Simulation summary

compound  symmetry  case  method  remark  result
TiMo5NiPt  Pmm2  on the lattice of TiTa5NiPt  DFT (PBEsol)  -  density of states within about 0.2 eV of the Fermi energy 1.269 states/eV per atom
Ag2Pd5As  #139  under biaxial strain of -0.75% in the (110) plane  r2SCAN-L  -  density of states within about 0.2 eV of the Fermi energy 0.479 states/eV per atom
Rh  #166  pressure: 3 GPa  r2SCAN meta-GGA  -  density of states within about 0.2 eV of the Fermi energy 1.463 states/eV per atom; Fermi velocity averaged over the Fermi surface 4.159 10⁵ m/s
Ba2Au2Zn  C2/m  -  r2SCAN meta-GGA  -  density of states within about 0.2 eV of the Fermi energy 0.656 states/eV per atom
PdPt4CrP  #123  -  HSE06 hybrid DFT  -  density of states within about 0.2 eV of the Fermi energy 0.403 states/eV per atom; electron spin polarization in an energy window around E_F 68.50 %; largest local magnetic moment (spin contribution) 3.461 μB
GaZnPd2Y4  #166  at the lattice parameters of Y4Cu2ZnGa  DFT (PBEsol)  -  density of states within about 0.2 eV of the Fermi energy 0.625 states/eV per atom; polycrystalline shear modulus in the Voigt-Reuss-Hill approximation 32.31 GPa; polycrystalline Young's modulus (Hill) 86.53 GPa; elastic modulus C11 137.1 GPa; elastic modulus C12 68.61 GPa; elastic modulus C13 63.89 GPa
IrV5  #65  pressure: 6 GPa  r2SCAN meta-GGA  -  density of states within about 0.2 eV of the Fermi energy 0.713 states/eV per atom
PdIn  Pm-3m  -  MS2  -  density of states within about 0.2 eV of the Fermi energy 0.325 states/eV per atom; Fermi velocity averaged over the Fermi surface 10.66 10⁵ m/s
ordered Mg0.25Hg0.5Zn0.25Te  #160  -  DFT (PBEsol)  -  density of states within about 0.2 eV of the Fermi energy 0.454 states/eV per atom
Hf2Zn3Al3  Pmmm  -  SCAN  -  density of states within about 0.2 eV of the Fermi energy 0.261 states/eV per atom
Mo6NbTaTi  #149  -  r2SCAN meta-GGA  -  density of states within about 0.2 eV of the Fermi energy 0.673 states/eV per atom
A15 RuCr3  -  -  DFT (PBEsol)  doubtful: the average over energy may be far from the value at the Fermi level itself, and can even change the other way  density of states within about 0.2 eV of the Fermi energy 1.445 states/eV per atom
CuAg7  #225  -  WC  -  density of states within about 0.2 eV of the Fermi energy 0.293 states/eV per atom
MoV3Nb2  #166  under biaxial strain of -3% in the (0001) plane  DFT-LDA  doubtful: the average over energy may be far from the value at the Fermi level itself, and can even change the other way  density of states within about 0.2 eV of the Fermi energy 0.748 states/eV per atom
ordered Ta0.5Nb0.5N  #164  -  optB88-vdW  -  density of states within about 0.2 eV of the Fermi energy 0.285 states/eV per atom; Fermi velocity averaged over the Fermi surface 4.075 10⁵ m/s
Al4Ru5W  #123  -  vdW-DF3-opt1  -  density of states within about 0.2 eV of the Fermi energy 0.741 states/eV per atom
Ta2MoS2Se4  P3m1  -  r2SCAN+D3(BJ)  -  density of states within about 0.2 eV of the Fermi energy 0.510 states/eV per atom
Zn2Ru2LaC  #123  -  DFT (PBEsol)  -  density of states within about 0.2 eV of the Fermi energy 0.505 states/eV per atom; polycrystalline shear modulus in the Voigt-Reuss-Hill approximation 94.09 GPa; polycrystalline Young's modulus (Hill) 236.9 GPa; elastic modulus C11 357.9 GPa; elastic modulus C12 103.5 GPa; elastic modulus C13 85.47 GPa
AlIn4N4As  #119  -  HSE06 hybrid DFT  -  density of states within about 0.2 eV of the Fermi energy 0.079 states/eV per atom
IrPtGeSi  #6  under biaxial strain of +0.75% in the (010) plane  rev-vdW-DF2  -  density of states within about 0.2 eV of the Fermi energy 0.168 states/eV per atom; elastic strain energy 1.566 meV/atom; mean in-plane normal stress in the tension-positive convention 2.117 GPa
CaCu6As2  P4/mmm  +1.12% shear strain between [110] and [001]  DFT (PBEsol)  -  density of states within about 0.2 eV of the Fermi energy 0.314 states/eV per atom; elastic strain energy 0.211 meV/atom; shear stress τ 0.389 GPa
Cu2Al5  R-3m  -  SCAN+rVV10  -  density of states within about 0.2 eV of the Fermi energy 0.324 states/eV per atom
Sn2Rh2YMg  #164  at the lattice parameters of MgYRh2Ge2  DFT-LDA  -  density of states within about 0.2 eV of the Fermi energy 0.408 states/eV per atom
ZnSr4  #139  -  DFT (PBEsol)  -  density of states within about 0.2 eV of the Fermi energy 0.954 states/eV per atom; polycrystalline shear modulus in the Voigt-Reuss-Hill approximation 11.29 GPa; polycrystalline Young's modulus (Hill) 27.64 GPa; elastic modulus C11 38.32 GPa; elastic modulus C12 1.53 GPa; elastic modulus C13 10.71 GPa